| Crystal | Symmetry | Method | Result |
|---|---|---|---|
| C15 CaPd2 | Fd-3m | DFT (r2SCAN) | main Raman peak position 200 cm⁻¹ |
| NH4BAsO4F | Cc, #9 | r2SCAN+rVV10 and r2SCAN | main Raman peak position 502 cm⁻¹; strongest Raman peak area as % of total spectral area 8; scattering efficiency of the most intense Raman band 31 ×10⁻⁹ per cm per sr; total Raman efficiency S_tot 410 ×10⁻⁹ per cm per sr; average electronic dielectric constant 2.52 |
| gallium aluminum nitride GaAl7N8 | Cm, #8 | DFT (r2SCAN) | main Raman peak position 611 cm⁻¹; strongest Raman peak area as % of total spectral area 19; scattering efficiency of the most intense Raman band 23 ×10⁻⁹ per cm per sr; total Raman efficiency S_tot 120 ×10⁻⁹ per cm per sr; average electronic dielectric constant 4.34 |
| rubidium lead oxide Rb2PbO3 | Cmc21, #36 | DFT (r2SCAN) | main Raman peak position 595 cm⁻¹; strongest Raman peak area as % of total spectral area 30; scattering efficiency of the most intense Raman band 310 ×10⁻⁹ per cm per sr; total Raman efficiency S_tot 1000 ×10⁻⁹ per cm per sr; average electronic dielectric constant 3.45 |
| RhSi3P3 | P21, #4 | DFT (r2SCAN) | main Raman peak position 336 cm⁻¹; strongest Raman peak area as % of total spectral area 7; scattering efficiency of the most intense Raman band 660 ×10⁻⁹ per cm per sr; total Raman efficiency S_tot 8900 ×10⁻⁹ per cm per sr; average electronic dielectric constant 14.94 |
| barium magnesium bismuth antimonide Ba2MgBiSb | Cmc21, #36 | r2SCAN+rVV10 and r2SCAN | main Raman peak position 65 cm⁻¹; strongest Raman peak area as % of total spectral area 23; scattering efficiency of the most intense Raman band 1300 ×10⁻⁹ per cm per sr; total Raman efficiency S_tot 5900 ×10⁻⁹ per cm per sr; average electronic dielectric constant 9.37 |
| huntite-type TmAl3(BO3)4 | - | DFT (r2SCAN) | main Raman peak position 1023 cm⁻¹; strongest Raman peak area as % of total spectral area 30; scattering efficiency of the most intense Raman band 11 ×10⁻⁹ per cm per sr; total Raman efficiency S_tot 38 ×10⁻⁹ per cm per sr; average electronic dielectric constant 3.07 |
| SrTiSi2O7 | Cmcm | DFT (r2SCAN) | main Raman peak position 910 cm⁻¹; strongest Raman peak area as % of total spectral area 31; scattering efficiency of the most intense Raman band 97 ×10⁻⁹ per cm per sr; total Raman efficiency S_tot 310 ×10⁻⁹ per cm per sr; average electronic dielectric constant 3.08 |
| NbP2S8 | P-4n2 | DFT (r2SCAN) | main Raman peak position 584 cm⁻¹; strongest Raman peak area as % of total spectral area 15; scattering efficiency of the most intense Raman band 600 ×10⁻⁹ per cm per sr; total Raman efficiency S_tot 4100 ×10⁻⁹ per cm per sr; average electronic dielectric constant 4.87 |
| Na(CH4ON2)Cl·H2O | C2, #5 | r2SCAN+rVV10 and r2SCAN | main Raman peak position 64 cm⁻¹; strongest Raman peak area as % of total spectral area 25; scattering efficiency of the most intense Raman band 110 ×10⁻⁹ per cm per sr; total Raman efficiency S_tot 460 ×10⁻⁹ per cm per sr; average electronic dielectric constant 2.31 |
| magnesium chromium oxide MgCrO4 | Cmcm, #63 | DFT (r2SCAN) | main Raman peak position 985 cm⁻¹; strongest Raman peak area as % of total spectral area 26; scattering efficiency of the most intense Raman band 320 ×10⁻⁹ per cm per sr; total Raman efficiency S_tot 1200 ×10⁻⁹ per cm per sr; average electronic dielectric constant 3.49 |
| Cu2C5NH4SCl | Pc | DFT (r2SCAN) | main Raman peak position 1031 cm⁻¹; strongest Raman peak area as % of total spectral area 18; scattering efficiency of the most intense Raman band 710 ×10⁻⁹ per cm per sr; total Raman efficiency S_tot 3900 ×10⁻⁹ per cm per sr; average electronic dielectric constant 4.22 |
| Ga2TeSeS | Cc, #9 | r2SCAN+rVV10 and r2SCAN | main Raman peak position 161 cm⁻¹; strongest Raman peak area as % of total spectral area 34; scattering efficiency of the most intense Raman band 2400 ×10⁻⁹ per cm per sr; total Raman efficiency S_tot 7000 ×10⁻⁹ per cm per sr; average electronic dielectric constant 6.92 |
| Ca2YSbO6 | R3, #146 | DFT (r2SCAN) | main Raman peak position 725 cm⁻¹; strongest Raman peak area as % of total spectral area 32; scattering efficiency of the most intense Raman band 75 ×10⁻⁹ per cm per sr; total Raman efficiency S_tot 240 ×10⁻⁹ per cm per sr; average electronic dielectric constant 3.64 |
| strontium oxide SrO2 | I4/mmm, #139 | DFT (r2SCAN) | main Raman peak position 114 cm⁻¹; strongest Raman peak area as % of total spectral area 59; scattering efficiency of the most intense Raman band 200 ×10⁻⁹ per cm per sr; total Raman efficiency S_tot 330 ×10⁻⁹ per cm per sr; average electronic dielectric constant 3.10 |
| SnB5O7F3 | Cmc21, #36 | DFT (r2SCAN) | main Raman peak position 167 cm⁻¹; strongest Raman peak area as % of total spectral area 18; scattering efficiency of the most intense Raman band 21 ×10⁻⁹ per cm per sr; total Raman efficiency S_tot 110 ×10⁻⁹ per cm per sr; average electronic dielectric constant 2.75 |